Calculated properties

MgNbIrNi [F-43m], Co substituting for Ir, 1 in 8 by PBEsol -> substitution energy 1.0 eV
MgI2 [P3m1], Se substituting for I (site 3 of 6), 1 in 24 by r2SCAN+D4 -> substitution energy 1.9 eV
HfCu₂ [I4/mmm, #139], Mn_Hf center, 1 out of 9 by r2SCAN -> substitution energy 0.2 eV
Fr2VBr6 [Fm-3m], Fe substituting for V, 1 in 4 by PBEsol (remark: doubtful) -> substitution energy 2.4 eV
MoCu₃Se₄ [P4̄3m, #215], Cl_Se center, 1 out of 16 by r2SCAN -> substitution energy 0.7 eV
La₂Rh₄ZnGe₃ [C222, #21], As_Ge center (4-fold site), 1 out of 9 by HSE06 -> substitution energy -0.6 eV
PdSn₄ [C2/m, #12], Pb_Sn center (site 3 of 3), 1 out of 24 by vdW-DF3-opt2 (remark: doubtful: it includes the strain energy of another functional's geometry) -> substitution energy 0.2 eV
HfNiAl [P6̄2m, #189], Fe_Ni center (6-fold site), 1 out of 9 by r2SCAN -> substitution energy 1.6 eV
pyrite-type PbO₂, Bi_Pb center, 1 out of 16 by GAM (remark: doubtful) -> substitution energy -1.1 eV
Ti2GaC MAX phase [P63/mmc], In substituting for Ti, 1 in 16 by HSE06 (remark: doubtful: it includes the strain energy of another functional's geometry) -> substitution energy 3.7 eV
Zr₄Ta₂C₅ [C2/m, #12], S_C center (site 2 of 3), 1 out of 15 by PBEsol -> substitution energy -0.3 eV
YRuAl11 [C2/m], Sc substituting for Y, 1 in 4 by r2SCAN+SOC (remark: doubtful: it includes the strain energy of another functional's geometry) -> substitution energy 0.8 eV
Ca₄Ag₂InGa [R3̄m, #166], Si_Ga center, 1 out of 4 by r2SCAN+SOC (remark: doubtful: it includes the strain energy of another functional's geometry) -> substitution energy -0.1 eV
RbGaBr6 [P1], S substituting for Br (site 3 of 6), 1 in 18 by HSE06 (remark: doubtful: it includes the strain energy of another functional's geometry) -> substitution energy 2.3 eV
Ca₃Zn₂Ga₉ [C2/m, #12], Ba_Ca center (12-fold site), 1 out of 6 by MACE-MPA-0 (machine-learned potential) -> substitution energy 0.3 eV
InGa₃As₂Sb₂ [C2, #5], Ti_In center, 1 out of 4 by PBEsol -> substitution energy 0.7 eV
CaNi2Cu4 [I4/mmm], Al substituting for Ni, 1 in 8 by PBEsol -> substitution energy -1.2 eV
ThRh2B2C [I4/mmm], N substituting for B, 1 in 10 by HSE06 -> substitution energy 3.0 eV
ZrMoN₂ [R3̄, #148], Nb_Zr center (site 2 of 2), 1 out of 12 by r2SCAN -> substitution energy 0.8 eV
SrCu₃ [R3̄m, #166], Au_Cu center (site 1 of 2), 1 out of 24 by r2SCAN -> substitution energy -0.8 eV
Mg₃Ga₁₃ [Amm2, #38], Al_Ga center (site 3 of 7), 1 out of 26 by r2SCAN -> substitution energy 0.0 eV
Ir₃Ni₅Si₈ [Cm, #8], Ru_Ir center (6-fold site), 1 out of 6 by r2SCAN -> substitution energy 0.3 eV
Mg₃Y₂Si₃N₈ [Pm, #6], Al_Si center (site 2 of 2), 1 out of 6 by vdW-DF2 (remark: doubtful: it includes the strain energy of another functional's geometry) -> substitution energy 0.1 eV
Ta2Fe3Ni [R-3m], Mo substituting for Ta, 1 in 8 by SevenNet-0 (machine-learned potential) -> substitution energy 0.1 eV
chalcopyrite MgGeP₂, Au_Mg center, 1 out of 10 by SevenNet-l3i5 (machine-learned potential) -> substitution energy 1.3 eV
Al₇P₄As₃ [C2, #5], Se_P center (site 2 of 2), 1 out of 8 by PET-OMat-S (machine-learned potential) -> substitution energy 0.1 eV
delafossite AgInO₂ [R3̄m, #166], Rh_In center, 1 out of 7 by PET-OMat-S+D3(BJ) (machine-learned potential) -> substitution energy 2.3 eV
Hf₃S₃Se₂Te [P3m1, #156], P_Te center, 1 out of 4 by LDA (remark: doubtful: it includes the strain energy of another functional's geometry) -> substitution energy 0.7 eV
ordered Sn₀.₂₅Si₀.₂₅Ge₀.₅ [Pmc2₁, #26], Al_Sn center (site 2 of 2), 1 out of 8 by MACE-MPA-0 (machine-learned potential) -> substitution energy -0.1 eV
BaRh3Ge2 [P6/mmm], As substituting for Ge, 1 in 12 by r2SCAN+SOC (remark: doubtful: it includes the strain energy of another functional's geometry) -> substitution energy -0.2 eV
Pd₂B [Pnnm, #58], Mo_Pd center, 1 out of 16 by r2SCAN+SOC (remark: doubtful: it includes the strain energy of another functional's geometry) -> substitution energy 1.7 eV
MgAl2Se4 [P-42m], As substituting for Se, 1 in 16 by r2SCAN+D4 (remark: doubtful: it includes the strain energy of another functional's geometry) -> substitution energy 2.1 eV